Simulation summary

compound & symmetry & system & method & result \\
\hline
Sr2Pd4AgBi3 & P-4m2 & - & r2SCAN+rVV10 & average volume of strontium atoms by Bader partitioning 20.2 Å3; average volume of palladium atoms by Bader partitioning 23.3 Å3; average volume of silver atoms by Bader partitioning 22.0 Å3; average volume of bismuth atoms by Bader partitioning 28.2 Å3 \\
Sc$_3$OsAl$_3$Si$_2$ & P$\bar{6}$2m, No. 189 & - & r²SCAN & real part of the dielectric function at 633 nm 12; imaginary part of the relative permittivity at 633 nm 22 \\
CsHoMnCl6 & P312 & - & r2SCAN+U+rVV10 & V$_{zz}$(Cs) -5.44 ×10²¹ V/m²; asymmetry parameter η of the Cs EFG tensor 0.00; absolute value of eQV_zz/h at the cesium nucleus 0.451 MHz; highest-frequency Cs NQR line 0.097 MHz; V$_{zz}$(Mn) -0.34 ×10²¹ V/m²; asymmetry parameter η of the Mn EFG tensor 0.00 \\
EuBi$_2$ & I4$_1$/amd, No. 141 & - & r2SCAN+rVV10 & Eu 5d partial density of states at the Fermi level per eV per Eu atom 0.20; Eu 4f partial density of states at the Fermi level per eV per Eu atom 0.42; Bi 6s partial density of states at the Fermi level per eV per Bi atom 0.026; Bi 6p partial density of states at the Fermi level per eV per Bi atom 0.35 \\
YbIn2Se4 & Cccm & - & r2SCAN+rVV10 & mean Bader charge on ytterbium atoms 1.58 e; mean Bader charge on indium atoms 1.12 e; mean Bader charge on selenium atoms -0.95 e \\
Cu$_7$Sn & Fm$\bar{3}$m, No. 225 & Sn-119 Mossbauer data & r²SCAN & isomeric shift of Sn referred to CaSnO$_3$ or SnO$_2$ 1.44 mm/s; quadrupole splitting ΔE$_Q$ of Sn 0.00 mm/s \\
BiMnVO$_5$ & P$\bar{1}$, No. 2 & - & r2SCAN+U & mean Bader charge on bismuth atoms 1.98 e; mean Bader charge on manganese atoms 1.60 e; mean Bader charge on vanadium atoms 2.25 e; mean Bader charge on oxygen atoms -1.17 e \\
Ca$_3$Mn$_3$N$_5$ & P$\bar{1}$, No. 2 & - & r²SCAN & theoretical smallest valence-to-conduction band separation at the same k-point 0.34 eV \\